Calculated properties

compound & case & theory & remark & B-Si distance at the transition state (a bond that the reaction forms) [Å] & Cl-Si distance at the transition state (a bond that the reaction forms) [Å] & B-Cl distance at the transition state (a bond that the reaction breaks) [Å] & lower bound on the transition state's imaginary frequency [cm-1] \\
\hline
stepped Si(001)-(2×1) with rebonded SB steps, H-terminated except at the reaction site & reaction BCl3(g) → BCl2* + Cl* (dissociative adsorption) at the two atoms of the upper terrace's last dimer (bare Si and bare Si), 4.73 nm² simulation cell & r2SCAN+rVV10 & a bare dimer is flat rather than buckled in some state & 3.14 & 4.59 & 1.75 & 112 \\